| Crystal | Space group | System | Method | Remark | Result |
|---|---|---|---|---|---|
| Mn2P2As3Cl3 | P31m, #157 | ultrathin sheet, 1-layer | PBEsol | doubtful: it includes the strain energy of another functional's geometry | ΔEf -0.20 eV per atom |
| CrFeTe2 | P-3m1 | - | PBEsol | - | lowest zone-center optical phonon frequency (negative if imaginary) 151.3 cm-1 |